Li6CaAmO6 (P-31c) / DFT (r2SCAN) / effective hole mass parallel to the ab plane: 11 m₀ / mh* (∥ c): 1.1 m₀
MgTeO4 (P2/c, no. 13) / r2SCAN shifted to the HSE06 gap / refractive index at 589 nm in a direction 17° from the a axis: 1.87 / real part of the refractive index for E ∥ b at 589 nm: 1.92 / principal refractive index at 589 nm (axis inclined 20° to c): 1.95
Sr2Pd3Ge4Si (P-4m2) / DFT (r2SCAN) / real part ε1 of the complex permittivity for 633 nm light: -6.6 / imaginary part of the dielectric function at 633 nm: 13
KIBr6 (P1, no. 1) / hybrid DFT (HSE06) / computed band gap: 2.3 eV
C7H8ClNO3S (Cc, no. 9) / r2SCAN+rVV10 / formation energy: -0.4 eV atom⁻¹
NH4H2PO3 (P21/c) / r2SCAN+rVV10 / E(VB) − E(VB−1): 0.00 eV
CsCeS2Cl (P21/m, no. 11) / r2SCAN+rVV10 / energy above hull (E_hull): 113 meV atom⁻¹ / cohesion energy: 4.58 eV atom⁻¹ / crystal density: 3.76 g/cc
Ca2Ir3Ge4 (Cmce, no. 64) / DFT (r2SCAN) / principal EFG component Vzz at the Ca site: -1.59 ×10²¹ V/m² / calcium electric field gradient (EFG) asymmetry parameter: 0.06 / magnitude of CQ(Ca): 1.57 MHz / highest zero-field quadrupole resonance frequency of the Ca nuclei: 0.336 MHz
SrCu5Al7 (Imm2) / DFT (r2SCAN) / average partial charge on strontium by Bader partitioning: 1.19 e / average partial charge on copper by Bader partitioning: -1.10 e / average partial charge on aluminum by Bader partitioning: 0.63 e
NaVBr4 (P-1, no. 2) / hybrid DFT (HSE06) / computed band gap: 2.4 eV
HfPd2Zn (P4/mmm, no. 123) / DFT (r2SCAN) / closest Pd–Zn contact distance: 2.73 Å / closest Hf–Pd contact distance: 2.80 Å
C24H26N2O2Si2 (P-1, no. 2) / r2SCAN+rVV10 / hole eff. mass (15° from [101]): 1.7 m₀ / hole eff. mass (20° from [10−1]): 3.4 m₀ / effective hole mass at 4 degrees from the direction perpendicular to the a–c plane: 16 m₀